| compound | case | functional | remark | result |
|---|---|---|---|---|
| amorphous Ga-Zn-O with Ga:Zn = 1:2 | Zn atom (bonded to 4 O; 2.57 Å from the defect) at interstitial H (charge -1; as a hydroxyl; nearest metals Zn at 2.5 Å, Zn at 2.6 Å, Ga at 2.7 Å, Zn at 2.7 Å and Ga at 2.7 Å) | LAK on r²SCAN geometries | such values missed their lab check; a learned potential made the glass; metals trap two of the electrons, and in HSE06 such forms are almost never as stable as charge +1; includes a lasting rearrangement of the glass | electric quadrupole interaction constant C_Q(⁶⁷Zn) -10.4 MHz |
| amorphous Ga-Zn-O with Ga:Zn = 1:5 | Zn atom (bonded to 4 O; 2.81 Å from the defect) at an O vacancy (charge +2; the missing O was bonded to 1 Ga and 2 Zn; nearest metals Zn at 2.0 Å, Zn at 2.7 Å, Ga at 2.7 Å, Zn at 2.8 Å and Zn at 3.0 Å) | HSE06 on r²SCAN geometries | such values missed their lab check; a learned potential made the glass; includes a lasting rearrangement of the glass | electric quadrupole interaction constant C_Q(⁶⁷Zn) -24.0 MHz |
| amorphous In-Zn-O with In:Zn = 1:2 | Zn atom (bonded to 5 O; to 4 O without the defect; 3.07 Å from the defect) at an O vacancy holding one H (charge +1; as H on metal; the missing O was bonded to 1 In and 3 Zn; nearest metals Zn at 1.7 Å, Zn at 2.0 Å, Zn at 2.3 Å, In at 2.8 Å and In at 3.1 Å) | LAK on r²SCAN geometries | such values missed their lab check; a learned potential made the glass; includes a lasting rearrangement of the glass | electric quadrupole interaction constant C_Q(⁶⁷Zn) 15.9 MHz |
| amorphous In-Zn-O with In:Zn = 1:3 | Zn atom (bonded to 3 O; to 4 O without the defect; 1.53 Å from the defect) at an O vacancy (charge 0; the missing O was bonded to 1 In and 3 Zn; nearest metals Zn at 1.5 Å, Zn at 1.5 Å, In at 2.1 Å, Zn at 2.5 Å and Zn at 3.0 Å) | r²SCAN | such values missed their lab check; a learned potential made the glass; it may ionize in a larger cell; the sign means little, as η is near 1 | electric quadrupole interaction constant C_Q(⁶⁷Zn) 12.5 MHz; electric-field-gradient (EFG) asymmetry η 0.90 |